| crystal | symmetry | system | method | remark | result |
|---|---|---|---|---|---|
| bixbyite diindium trioxide | Ia-3 | Ga(In)-H(i) pair, ground-state configuration in each charge state | DD-r2SCAN | not checked against measurements | ΔV_rel (q = +1, EF = EV) -4.3 Å³; relaxation volume ΔV_rel of the +1 charge state, Fermi energy at the conduction band edge 1.4 Å³; min. slope of formation energy vs. (001) biaxial tensile strain across orientational variants of the defect, q = +1, EF = VBM 26 meV/%; maximum dE_f/dε over defect orientations for biaxial tensile strain in the (001) plane, q = +1, EF at the VBM 73 meV/%; dE_f/dε for uniaxial stress ∥ [110] (ε > 0 in tension, q = +1, EF = E_VBM, min. over orientations) -1 meV/%; maximum strain derivative of the defect formation energy over orientations, uniaxial tension along [110], charge state +1, Fermi level at the VBM 42 meV/% |
| wurtzite ZnO | P63mc | vacancy of O next to a vacancy of Zn, in its lowest form at each charge | HSEsol | not checked against measurements | ΔV_rel (q = +2, EF = EV) 14.1 Å³; relaxation volume ΔV_rel of the +2 charge state, Fermi energy at the conduction band edge 18.8 Å³; rate of change of the formation energy with equibiaxial tensile strain in (001), charge +2, Fermi level at the top of the valence band -197 meV/%; dE_f/dε for uniaxial stress ∥ [100] (ε > 0 in tension, q = +2, EF = E_VBM, min. over orientations) -57 meV/%; maximum strain derivative of the defect formation energy over orientations, uniaxial tension along [100], charge state +2, Fermi level at the VBM -49 meV/% |
| C | Fd-3m | interstitial Ar, in the lowest form on its migration path | r²SCAN | this method missed its lab check | relaxation volume ΔV_rel of the 0 charge state 18.5 Å³ |
| diamond-cubic Ge | Fd-3m | interstitial O next to interstitial O, in its lowest form at each charge | r²SCAN | - | relaxation volume ΔV_rel of the 0 charge state 22.1 Å³; minimum dE_f/dε over defect orientations for biaxial tensile strain in the (001) plane, charge state 0 -131 meV/%; maximum dE_f/dε over defect orientations for biaxial tensile strain in the (001) plane, charge state 0 -128 meV/%; minimum ∂E_form/∂ε over orientations, uniaxial tension along [110] with lateral relaxation, charge state 0 -113 meV/%; rate of change of the formation energy with uniaxial-stress tensile strain along [110], q = 0, highest value over orientations -16 meV/% |
| alpha-aluminum(III) oxide | R-3c | point defect Si(Al), ground-state configuration in each charge state | HSE | not checked against measurements | ΔV_rel (q = -1, EF = EV) 9.3 Å³; relaxation volume ΔV_rel of the -1 charge state, Fermi energy at the conduction band edge 1.1 Å³; rate of change of the formation energy with equibiaxial tensile strain in (001), charge -1, Fermi level at the top of the valence band -375 meV/%; dE^f/dε under [100] uniaxial tension, charge state -1, EF = EV -131 meV/% |
| quartz-type germanium(IV) oxide | - | point defect V(Ge), ground-state configuration in each charge state | DD-r2SCAN | depends on the cell's size; not checked against measurements | ΔV_rel (q = -2, EF = EV) -37.3 Å³; relaxation volume ΔV_rel of the -2 charge state, Fermi energy at the conduction band edge -52.4 Å³; rate of change of the formation energy with equibiaxial tensile strain in (001), charge -2, Fermi level at the top of the valence band 192 meV/%; dE_f/dε for uniaxial stress ∥ [100] (ε > 0 in tension, q = -2, EF = E_VBM, min. over orientations) -67 meV/%; maximum strain derivative of the defect formation energy over orientations, uniaxial tension along [100], charge state -2, Fermi level at the VBM 179 meV/% |
| monoclinic HfO2 | P21/c | Ru on Hf's site, in its lowest form at each charge | DD-r2SCAN | not checked against measurements | ΔV_rel (q = +1, EF = EV) -3.0 Å³; relaxation volume ΔV_rel of the +1 charge state, Fermi energy at the conduction band edge -1.7 Å³ |
| cubic BAs | F-43m | interstitial H next to interstitial H, in its lowest form at each charge | r²SCAN | not checked against measurements | relaxation volume ΔV_rel of the 0 charge state 11.7 Å³; slope of the defect formation energy versus biaxial strain in the (001) plane (tensile positive) for charge state 0 -158 meV/%; minimum ∂E_form/∂ε over orientations, uniaxial tension along [110] with lateral relaxation, charge state 0 -112 meV/%; rate of change of the formation energy with uniaxial-stress tensile strain along [110], q = 0, highest value over orientations -43 meV/% |
| beta-gallium sesquioxide | - | point defect Zn(Ga), ground-state configuration in each charge state | DD-r2SCAN | not checked against measurements | relaxation volume ΔV_rel of the 0 charge state 3.7 Å³ |
| elemental silicon | - | Zn(Si)-V(Si) pair, ground-state configuration in each charge state | DD-r2SCAN | - | relaxation volume ΔV_rel of the 0 charge state -23.9 Å³; slope of the defect formation energy versus biaxial strain in the (001) plane (tensile positive) for charge state 0 186 meV/%; minimum ∂E_form/∂ε over orientations, uniaxial tension along [110] with lateral relaxation, charge state 0 46 meV/%; rate of change of the formation energy with uniaxial-stress tensile strain along [110], q = 0, highest value over orientations 129 meV/% |
| β-Si3N4 | P63/m | P on Si's site next to interstitial O, in its lowest form at each charge | HSE | not checked against measurements | ΔV_rel (q = -1, EF = EV) 2.1 Å³; relaxation volume ΔV_rel of the -1 charge state, Fermi energy at the conduction band edge -0.1 Å³; rate of change of the formation energy with equibiaxial tensile strain in (001), charge -1, Fermi level at the top of the valence band -172 meV/%; dE_f/dε for uniaxial stress ∥ [100] (ε > 0 in tension, q = -1, EF = E_VBM, min. over orientations) -65 meV/%; maximum strain derivative of the defect formation energy over orientations, uniaxial tension along [100], charge state -1, Fermi level at the VBM -28 meV/% |
| monoclinic indium gallium zinc oxide | P2/m | point defect Ir(Ga), cation-ordered structure, lowest-energy configuration for each charge state | HSE | not checked against measurements | relaxation volume ΔV_rel of the 0 charge state 5.8 Å³ |